Computed values

lead cadmium uranium oxide (Pb2CdUO6) [P21/c] | DFT (r2SCAN) | 6d orbital population per U atom (occupied states) 1.7 | uranium 6d band centre (filled states only, valence band top at zero) -3.77 eV | 5f orbital population per U atom (occupied states) 2.5 | uranium 5f band centre (filled states only, valence band top at zero) -1.93 eV | 2p orbital population per O atom (occupied states) 4.8 | oxygen 2p band centre (filled states only, valence band top at zero) -2.22 eV
LaRuZnGa2 [P4/mmm] | DFT (r2SCAN) | shortest Ru–Ga bond length 2.35 angstrom | shortest Ru–Zn bond length 2.39 angstrom | shortest La–Zn bond length 3.33 angstrom